Task: estimate the DFT (r2SCAN) result for Pd3B on SiGe(001).
Answer: interface energy 0.19 J/m²

Q: What does r2SCAN+rVV10 give for a RuAl(110) coating on scheelite-type PbWO₄(001) (remark: this method failed its lab check)?
A: The work of separation is 1.05 J/m², the work of adhesion (at most twice the metal's surface energy) is 1.05 J/m² and the contact angle is 128 degrees.

Q: What does r2SCAN+rVV10 give for a NbC(100) contact to monolayer GaS?
A: The unrelaxed work of separation is 0.633 J/m², the spacing is 2.86 Å, the work function of the contact is 3.679 eV and the change of vacuum level on adding the sheet is 0.200 eV.

Task: estimate the DFT (r2SCAN) result for C substituting for Si at the C49-TiSi₂(021)/Si(110) interface (impurity sheet density 1.19×10¹⁴ cm⁻²) (remark: the contact is strongly strained; an idealized interface; this method failed its lab check).
Answer: segregation energy (from the interior of Si) -0.88 eV, segregation energy (from the interior of C49-TiSi2) -1.51 eV and partition energy (inside C49-TiSi2 less inside Si) 0.63 eV